Calculated properties

Ga dangling bond (backed by three N) with the Ga replaced by Mg, near the interface of Si3N4 on the polar faces of Al0.25Ga0.75N, in Al0.25Ga0.75N, 0.6 Å from the metal-polar Al0.25Ga0.75N(0001)/Si3N4 interface (no. 1) | TASK (remark: one site in one model; a metastable level in HSE06; the same calculation in HSE06 missed its lab check) | (0/-1) charge transition level above the VBM of Al0.25Ga0.75N: 3.34 eV
near-interface Ga dangling bond (3 × N back bonds) with NH2 added, SiO2 on polar Al0.25Ga0.75N faces, in Al0.25Ga0.75N, 0.6 Å from the metal-polar Al0.25Ga0.75N(0001)/SiO2 interface (no. 1) | HSE06 hybrid DFT (remark: one site in one model; a metastable level; a lower structure may be missing; the passivant also bonds to other atoms; its depth differs with its charge; this method missed its lab check) | (+2/+1) charge transition level above the VBM of Al0.25Ga0.75N: 0.95 eV | (+1/0) charge transition level above the VBM of Al0.25Ga0.75N: 0.35 eV
near-interfacial aluminum vacancy in the Al2O3/Al0.25Ga0.75N(0001) system, 0.8 Å into Al0.25Ga0.75N from interface 1, Ga-face Al0.25Ga0.75N (0001) / Al2O3, mixed 3 N, 1 O coordination | HSE06 hybrid DFT (remark: one site in one model; this method missed its lab check) | (-1/-2) charge transition level above the VBM of Al0.25Ga0.75N: 1.86 eV | CTL (-1/-2) depth below the Al0.25Ga0.75N CBM: 1.86 eV | Et − Ev (-1/-2), a-Al2O3: 2.08 eV | CTL (-1/-2) depth below the a-Al2O3 CBM: 3.36 eV | (-2/-3) charge transition level above the VBM of Al0.25Ga0.75N: 2.38 eV | CTL (-2/-3) depth below the Al0.25Ga0.75N CBM: 1.33 eV